Relaxed structures from a DFT study of the aqueous oxidation of the Ge-Ge bond of GeH2(OH)-GeH3 (a cluster model of germanium) by H2O2 with NH3; 3 further explicit waters, its parts already together

They can include metastable forms and fragments. Learned potentials proposed many of the starting structures.

The reactants' complex (2 Ge, 17 H, 1 N and 6 O atoms, singlet), relaxed in B3LYP-D4 in a continuum of water:
26
pbc="F F F"
O 0.271 1.528 0.085
Ge -1.122 1.034 1.183
Ge -0.626 -1.132 2.183
O 0.29 0.408 -2.339
O 0.427 -1.003 -2.07
N -2.055 -1.715 -1.48
O 2.659 0.756 1.11
O 0.173 4.043 -1.011
O 2.315 -1.618 -0.186
H 1.152 1.321 0.496
H -2.323 1.04 0.222
H -1.268 2.164 2.226
H -1.8 -1.548 3.093
H -0.426 -2.206 1.101
H 0.653 -1.03 3.036
H 0.295 0.816 -1.425
H -0.542 -1.297 -1.848
H -2.073 -2.542 -0.878
H -2.52 -0.965 -0.962
H -2.639 -1.924 -2.292
H 2.572 0.601 2.063
H 2.595 -0.144 0.697
H 0.22 3.14 -0.615
H 0.277 3.895 -1.963
H 1.616 -1.388 -0.849
H 1.877 -2.233 0.423

The products' complex (2 Ge, 17 H, 1 N and 6 O atoms, singlet), relaxed in B3LYP-D4 in a continuum of water:
26
pbc="F F F"
O 0.207 1.639 0.859
Ge -0.598 1.802 -0.742
Ge -2.431 -0.847 -0.407
O 3.018 0.314 -1.759
O -1.159 0.158 -1.241
N -1.562 1.096 2.834
O 1.189 -2.584 0.126
O 0.843 -1.375 -2.317
O 2.306 -0.106 0.859
H -0.458 1.452 1.606
H -1.831 2.706 -0.608
H 0.481 2.205 -1.744
H -1.781 -1.497 0.824
H -2.848 -1.88 -1.462
H -3.578 0.1 -0.014
H 2.824 0.225 -0.79
H -1.546 0.1 3.064
H 1.626 -0.782 -2.245
H -1.391 1.604 3.705
H -2.521 1.314 2.549
H 1.849 -3.291 0.065
H 1.07 -2.261 -0.804
H 2.751 1.219 -1.981
H 0.094 -0.816 -1.993
H 1.919 -0.998 0.709
H 1.528 0.504 0.908

An intermediate (2 Ge, 17 H, 1 N and 6 O atoms, singlet), relaxed in B3LYP-D4 in a continuum of water:
26
pbc="F F F"
O -0.308 -1.787 1.962
Ge 0.356 -0.048 1.285
Ge -1.679 0.54 0.061
O 2.464 2.051 0.978
O 1.146 1.77 0.432
N -0.464 -3.216 -0.331
O 0.178 -1.406 -2.423
O 1.714 0.821 -1.995
O -0.356 3.906 1.07
H -1.159 -1.691 2.418
H 1.548 -0.766 0.63
H 0.606 0.581 2.672
H -1.413 1.371 -1.21
H -2.619 1.369 0.969
H -2.443 -0.737 -0.35
H 2.267 2.339 1.887
H -0.446 -2.711 0.613
H -1.405 -3.581 -0.511
H 0.196 -4 -0.323
H -0.204 -2.545 -1.091
H 0.718 -0.593 -2.246
H -0.659 -1.072 -2.779
H 1.502 1.234 -1.108
H 1.52 1.509 -2.648
H 0.185 3.108 0.819
H -1.246 3.555 1.22
